{"formula": "trigonal C6Mn2P6Ru", "sg": "P-31m", "xc": "r2SCAN", "remark": "not the ground state; without LO-TO splitting", "maximum zone-center phonon frequency (no LO-TO splitting) [1/cm]": 1298}
{"formula": "hexagonal Li3Nb4", "sg": "P6/mmm", "xc": "HSE06", "remark": "without LO-TO splitting", "maximum zone-center phonon frequency (no LO-TO splitting) [1/cm]": 583}
{"formula": "Si7C", "sg": "Amm2", "case": "+3.38% shear strain between [100] and [001]", "xc": "Tersoff (force field)", "remark": "without LO-TO splitting", "maximum zone-center phonon frequency (no LO-TO splitting) [1/cm]": 791}
{"formula": "orthorhombic Cu2S3Sn", "sg": "Imm2", "case": "at 12 GPa", "xc": "r2SCAN", "remark": "without LO-TO splitting", "maximum zone-center phonon frequency (no LO-TO splitting) [1/cm]": 408}